free-standing (101) slab of tetragonal (P42/nmc) HfO$_2$ with 8 cation layers, indexed on a 3.6 × 3.6 × 5.2 Å cell, with 4 H2O taken up on each face per 45 Å² cell / LDA on r2SCAN+rVV10 geometries (remark: not checked against measurements; it may have no barrier to the lower form; sensitive to the arrangement of H; only metastable) / abs. face-to-face vacuum-level offset 0.00 eV
slab model of the antipolar orthorhombic Pbca Hf$_{0.5}$Zr$_{0.5}$O$_2$ (100) surface (free-standing, 6 cation layers), indexed on a 10.0 × 5.2 × 5.1 Å cell, Hf and Zr in alternate planes, with 1 HCl taken up on each face per 27 Å² cell / r2SCAN on r2SCAN+rVV10 geometries (remark: not checked against measurements; sensitive to the arrangement of H) / abs. face-to-face vacuum-level offset 0.00 eV